With PBEsol ΔSCF on r2SCAN+rVV10 geometries, we obtain for a Ge atom (in Cl3Ge; bonded to 3 Cl, and to Ge of the surface) of reacted GeCl4 (split into Cl3Ge (on Ge) and Cl (on Si)) on Si0.5Ge0.5(100)-(2×1), with one H on each dimer atom (coverage 0.82 per nm²) (remark: its lab check passed, but had no case like this; one random arrangement of the alloy; a 3p hole stands in for the 3d one; other products may be lower) a Ge 3d5/2 BE (vs. E_vac of the adsorbate-free surface, one-point calibration to experiment) of 35.75 eV and a binding energy offset of the germanium 3d5/2 photoemission peak from the substrate's own peak of 2.06 eV.
With CCSD(T)//ωB97X-D3(BJ), we obtain for the gas-phase EI fragmentation pathway GeO(OH)₂ + e⁻ → Ge(OH)₂ + O⁺ + 2e⁻ (remark: not checked against measurements) a minimum energy thermochemically required for the reaction at 0 K of 17.09 eV.
With transition-state theory on optB88-vdW//r2SCAN+rVV10, we obtain for tetrakis(ethylmethylamido)hafnium adsorbed on a full inhibitor layer of acetylacetone (enol) (bound by Hacac → C5H7O2* + ½ H2; 2.7 per nm²) on clean W(110) (1.48 nm² supercell) (remark: not checked against measurements; with estimated vibrations) an Arrhenius parameter E_a of molecular desorption at 250 °C of 0.98 eV, a common logarithm of k_des in s⁻¹ for the molecularly adsorbed species leaving intact at 150 °C of 8.8, a common logarithm of k_des in s⁻¹ for the molecularly adsorbed species leaving intact at 250 °C of 11.0 and a common logarithm of k_des in s⁻¹ for the molecularly adsorbed species leaving intact at 350 °C of 12.5.
With ωB97M-V//ωB97X-D3(BJ), we obtain for ZnH(OH)⁻(g) → Zn(OH)(g) + H⁻(g) (remark: not checked against measurements; the ion is at best metastable) an energy of dissociation at 0 K of 2.54 eV.
With LDA, we obtain for Y/Al co-doped SrTiO₃ perovskite (2 Y replacing Sr and 2 Al replacing Ti per 8 f.u.) (single SQS, zero stress, space group P1, pseudocubic axes with a ≤ b ≤ c) (remark: not checked against measurements; omits the quantum motion that keeps real SrTiO3 non-polar; includes local shifts around the defects) a mean polar displacement Δ_Ti along a of 0.012 angstrom, a b component of the average Ti polar displacement of 0.047 angstrom and an average polar shift of Ti in the c direction of 0.028 angstrom.
Calculations on a surface Hf atom (bonded to 6 O, and to O of the adsorbate; 1.1 Å below the adsorbate-free surface's top heavy atom) beside the adsorbed product of the step O-Hf(NEtMe)3* + H2O → O-Hf(NEtMe)2(OH)* + HNEtMe (earlier: Hf(NEtMe)4 binds at O-H and loses NEtMe as HNEtMe) on HfO₂(001) (monoclinic, hydroxylated, bridging OH at 7.6 nm⁻²) (adsorption density 0.95 nm⁻²) with r2SCAN+rVV10 (remark: the product may have lower forms) yield a shortest Hf–O bond length of 2.01 angstrom, a d_max(Hf–O) of 2.31 angstrom and a Hf–O bond length to the adsorbate of 2.26 angstrom.
Calculations on the reaction [C4H9S]* + MoO2Cl2 → Cl* + [C4H9S]MoO2Cl at a full inhibitor layer of butanethiol (bound by BuSH → C4H9S* + ½ H2; 6.1 per nm²), less one molecule per cell, on bare Cu(111) (1.48 nm² cell) with optB88-vdW//r2SCAN+rVV10 (remark: not checked against measurements; the top may be a constrained point on the way into the layer) yield an energy of the transition state with respect to the separated reactants of -0.68 eV.
Calculations on Mg₅In₂ [Ibam, No. 72] (r²SCAN geometry, c < a < b setting) with r2SCAN with spin–orbit coupling yield a ρ₀λ product along a (constant mean free path approximation) of 16.4 ×10⁻¹⁶ Ω m², a ρ₀λ product along b (constant mean free path approximation) of 14.6 ×10⁻¹⁶ Ω m², a c-axis ρ₀λ figure of merit in the constant-mean-free-path approximation of 17.6 ×10⁻¹⁶ Ω m² and a product of bulk resistivity and electron mean free path ρ_0λ (constant λ, conductivity averaged over directions) of 16.1 ×10⁻¹⁶ Ω m².
With PBEsol + Landauer transport, we obtain for Cu at the grain boundary of a Σ3 (112)[1-10] symmetric tilt bicrystal of fcc Ir (substitutional at Ir site, 1.38 solute atoms/nm²) (remark: the same calculation in r2SCAN missed its lab check on pure metals' clean boundaries; may not be converged) a segregation-induced change in GB specific resistance of 0.084 fΩ m², a RA of 0.646 fΩ m², a R̄ of 56.5 % and a Landauer conductance per unit area of 0.8746 ×10¹⁵ S/m².
Calculations on Al(Me-amd)(CH₃) on CoAl(110), mixed Al/Co termination (Me-amd: N,N'-dimethylacetamidinate) with optB88-vdW//rev-vdW-DF2 (remark: the same calculation in rev-vdW-DF2 missed its lab check) yield a formation energy referenced to solid Al and gas-phase CH₄, NH₃ and H₂ of 1.86 eV.
Calculations on an O atom (bonded to 2 In and 1 Ga at 1.91 to 2.13 Å) in non-crystalline In–Ga–Zn oxide with [In]:[Ga]:[Zn] = 4:1:1 (quenched structure 4, no defects) with r2SCAN (remark: such values missed their lab check; a learned potential made the glass) yield a ¹⁷O QCC (C_Q) of 4.57 MHz and an electric-field-gradient (EFG) asymmetry η of 0.04.
With transition-state theory on rev-vdW-DF2//r2SCAN+rVV10, we obtain for the reaction [C5H7O2]* + Ru(EtCp)2 → EtCp* + [C5H7O2]Ru(EtCp)* (Ru(EtCp)2 = bis(ethylcyclopentadienyl)ruthenium) at a full inhibitor layer of acetylacetone (enol) (bound by Hacac → C5H7O2* + ½ H2; 3.4 per nm²) on clean (100) surface of TiN (10 Pa gas pressure, 1.78 nm² cell) (remark: not checked against measurements; a structure isn't fully relaxed; a surface atom is drawn up, over an unknown barrier; from a constrained structure, not a true saddle; its electronic state is in doubt; with estimated vibrations) an Arrhenius activation energy for reaction from the adsorbed state (250 °C) of 7.94 eV, a log k (base 10, k in s⁻¹) for the surface reaction from the adsorbed state at 250 °C of -63.0 and a log10 of the reaction probability per impingement at T = 250 °C of -77.2.
Calculations on the gas-phase dissociative ionization e⁻ + TaCl4(NHMe) → TaCl4 + NHMe⁺ (rearranged) + 2 e⁻ with B2GP-PLYP-D3(BJ)//ωB97X-D3(BJ) (remark: not checked against measurements) yield a minimum energy thermochemically required for the reaction at 0 K of 9.56 eV.
Calculations on metallic rhodium [Fm-3m, No. 225] (stretched along [100] with all other stress components relaxed to a constant 8 GPa hydrostatic pressure, stress and strain in excess of their hydrostatic values) with r2SCAN (remark: run without spin, though a magnetic state lies lower at the highest stress; past the first instability in r2SCAN) yield a true axial stress σ_t under 27.5% tensile strain of 42.1 GPa, a true axial stress σ_t under 30% tensile strain of 42.6 GPa, a true axial stress σ_t under 32.5% tensile strain of 42.7 GPa, a true axial stress σ_t under 35% tensile strain of 42.6 GPa, a true axial stress σ_t under 37.5% tensile strain of 42.1 GPa and a true axial stress σ_t under 40% tensile strain of 41.4 GPa.
Calculations on the gas-phase dissociative electron attachment e⁻ + Si(OH)(OtBu)3 → Si(OtBu)3 + OH⁻ with r2SCAN-D4//ωB97X-D3(BJ) (remark: not checked against measurements) yield a minimum energy thermochemically required for the reaction at 0 K of 4.02 eV.
With r2SCAN ΔSCF, we obtain for Si on the Zr site next to an O self-interstitial in monoclinic zirconium oxide (charge -2, on the O site with 3 Zr at 2.05 to 2.16 Å, atom: Si with 4 O at 1.63 to 1.68 Å, part of the defect) (remark: such values missed their lab check; the frozen core may make Si's shifts 10 to 20% too large) a Si 2p BE shift referenced to the silicon-on-zirconium defect with charge 0 of -0.50 eV, a Si 2p initial-state CLS vs. Si_Zr (q = 0) of -0.53 eV and a final-state contribution to the Si 2p core-level shift relative to Si on the Zr site in charge state 0 of 0.03 eV.
Calculations on ZnO (P63mc) with Ga on 2.08% of the Zn sites (8.8×10²⁰ cm⁻³) (periodic array of neutral dopants, at the undoped r2SCAN lattice, no spin-orbit coupling) with HSE06 on r2SCAN geometries (remark: not checked against measurements) yield a ΔE_VBM (doped minus undoped, host cores aligned) of -0.030 eV, a Bloch character retained by the valence band edge of 95 %, a Ga share of the VB edge of 0.1 %, a host-core-aligned shift of the conduction band minimum (CBM) with doping of -0.158 eV, a spectral weight retained by the conduction band edge of 99 % and a Ga contribution to the conduction band minimum of 1.8 %.
With LAK ΔSCF on r2SCAN geometries, we obtain for a Zn atom (with a share of the trapped electrons; neighbours O at 2.01, 2.01 and 2.22 Å; nearest metal Ga at 2.48 Å; 3.75 Å from the defect) at interstitial H (charge -1; as a hydroxyl; nearest metals Ga at 2.4 Å, Ga at 2.5 Å, Zn at 2.8 Å, Ga at 2.9 Å and Ga at 3.1 Å) in amorphous InGaZnO4 (remark: not checked against measurements; a learned potential made the glass; metals trap two of the electrons, and in HSE06 such forms are almost never as stable as charge +1; without the cell's charged background, about 0.2 eV higher per unit of positive charge) a Zn 2p chemical shift in binding energy, referenced to the average of all Zn sites in the defect-free film of 0.07 eV.
With r2SCAN-D4/SMD//B3LYP-D4, we obtain for the aqueous-phase hydrolysis of the In-N linkage by water in the In(OH)F(H₂O)-NHIn(OH)₂(H₂O) cluster representing InN (hydrolysis in pure water, 3 additional explicit water molecules) (remark: this method missed its lab check; includes the metal's uptake of water; the metal may hold too few waters; forms with a further bridge, which can be much lower, were left out) a G(reactant complex) − G(separated reactants) at 25 °C of -46.6 kJ mol⁻¹, a free energy barrier to In–N bond breaking measured from the isolated reactants at 25 °C of 20.7 kJ mol⁻¹ and a ΔG_PC relative to isolated reactants (T = 25 °C) of -67.8 kJ mol⁻¹.
With r2SCAN+rVV10, we obtain for a top Zr atom (originally bonded to already come out onto the surface, 6.4 Å from its site, and has 6 F) on fluorinated monoclinic ZrO2(-111), with 18.0 F per nm² (in a rebuilt form of the surface, 1.33 nm² cell) (remark: the surface has many rebuilt forms, and lower ones may exist; the surface is metastable, as it has a lower form) an atoms-in-molecules (AIM) Bader charge of Zr of 2.82 e and a minimum Zr-surface bond length of 2.21 angstrom.
With HSE06 + Boltzmann transport with a constant relaxation time, we obtain for 4H-elemental silver [P6₃/mmc, No. 194] (structure optimized with r2SCAN) (remark: the same calculation in r2SCAN missed its lab check on Hall coefficients for a constant mean free path) an ordinary Hall effect (OHE) coefficient in a weak a-axis magnetic field at 295 K (negative for electrons) of -0.986 ×10⁻¹⁰ m³/C, an ordinary weak-field Hall coefficient at 295 K with the field along the c axis (negative for electron-like carriers) of -0.776 ×10⁻¹⁰ m³/C and an ordinary Hall coefficient R_0 in the weak-field limit at 295 K, averaged over directions (negative for electron-like carriers) of -0.916 ×10⁻¹⁰ m³/C.
With r2SCAN on HSE06 geometries, we obtain for Al on the Si site next to C on the N site in β-trisilicon tetranitride (charge +1, spin 1/2, on the N site with 3 Si at a mean 1.73 Å, about C1 symmetry, nucleus: C with 1 N at 1.54 Å, 2 Si at 1.93 Å and 1 Al at 2.26 Å, part of the defect and with the most spin) a Voronoi atomic spin population ρ of 0.581 electrons.
Calculations on the formation of [TeOF₄(OH)]⁻ and H₂O from [TeOF₃(OH)₂]⁻ and HF in aqueous media with PBE0-D3(BJ)/SMD//B3LYP-D4 with 12 explicit outer waters (remark: not checked against measurements, and ωB97M-V/SMD's mean absolute error on binding constants is 1.8 log units) yield a log10(K_eq) at T = 25 °C of -1.6.
Calculations on rutile-type TiO₂ with 1 La on the Ti sublattice and 1 F on the O sublattice per 16-formula-unit cell (Cm symmetry, lowest in energy of the configurations tested, zero-stress cell, axes as in ideal rutile (a ≤ b), single domain at constant strain and 0 K) with LDA (remark: the same calculation in r2SCAN+rVV10 missed its lab check; the rutile cell is partly reconstructed; the rutile cell can't hold a distortion that may lower it; the cell is polar, so this may be a frozen ferroelectric's response; undoped rutile TiO2 comes out much too soft) yield a mean static dielectric constant ε_0 of 148, a static dielectric constant ε_0 in the a direction of 111, a static κ along the b axis of 114 and a static dielectric constant along c of 221.
With B3LYP-D4/C-PCM, we obtain for the second TS on the Si-N cleavage pathway for the reaction between HF₂⁻ and the silicon nitride model cluster Si(NH₂)₃-NH₂ (solvent: water) (3 further explicit waters, etchant at 1 mol/L, associative path; at this point: Si-N breaks) a Si–N(leaving group) distance of 2.522 angstrom and a magnitude of the unstable-mode frequency of 129 1/cm.
Calculations on the elementary step Al(CH₃)₃F* → Al(CH₃)₃* + F* at the Al/Ir-terminated (110) surface of IrAl with rev-vdW-DF2 yield a breaking Al-F bond distance at the TS of 5.25 angstrom, an imaginary frequency of the transition state (magnitude, rigid slab) of 79 1/cm, a q_ads(TS), net Bader charge of 0.01 e and a ZPE correction to the forward barrier of -0.03 eV.
With ωB97M-V//PBE0-D3(BJ), we obtain for the gas-phase reaction Ge(SiH3)Cl3 → Ge(SiH3)Cl2 + Cl a bond dissociation energy at 298 K (as an enthalpy) of 376.3 kJ mol⁻¹, a ΔG_rxn at 298 K and 1 bar of 332 kJ mol⁻¹, a ΔG_rxn at 500 K and 1 bar of 301 kJ mol⁻¹ and a ΔG_rxn at 700 K and 1 bar of 270 kJ mol⁻¹.
With RPBE, we obtain for Pt at the coincidence interface of Cu(111) with bcc Ta(110) (one solute atom per 0.78 nm², matched at 14:10 surface cells, rotated by 10.2°, Ta strained by 3.1% and -2.7%) (remark: the same calculation in r2SCAN missed its lab check; an idealized interface, with no sites tried inside the Ta; the conductor would break within itself first) a Rice-Wang change in work of separation per solute atom, solute on the Cu fracture surface (negative if embrittling) of 0.60 eV.
Calculations on wurtzite Al₀.₆₇Sc₀.₃₃N alloyed with Ca and Hf at 2.08% and 2.08% of the cation sites, respectively (fully relaxed, one Al₃₀Sc₁₆HfCaN₄₈ SQS, lowest unconstrained polarization switching pathway found for 48 f.u.) with HSE06 on r2SCAN+rVV10 geometries (remark: not checked against measurements; its saddle is one of uniform reversal) yield a polarization switching barrier of 68.0 meV per formula unit.
Calculations on a La antisite on the Al site in Al₂La [Fd-3m, No. 227] with PBEsol + dilute-defect thermodynamics (remark: not checked against measurements) yield a low-temperature effective formation energy at exact stoichiometry of 2.07 eV.
Calculations on S substituting for Ni at the Σ5 (210)[001] symmetric tilt grain boundary in CsCl-type NiAl (substituting for Ni 1.1 Å from the boundary plane, one solute atom per 0.73 nm²) with r2SCAN (remark: not checked against measurements) yield a ΔE_seg from a substitutional site in bulk NiAl (negative = attractive) of -1.07 eV.
With r2SCAN, we obtain for As on Al's site in alpha-Al2O3 [R-3c] (charge 0) a mean QTAIM charge q(O) of 3 atoms 4.2 Å from the centre of the defect of -1.67 e and a mean QTAIM charge q(O) of 2 atoms 5.0 Å from the centre of the defect of -1.67 e.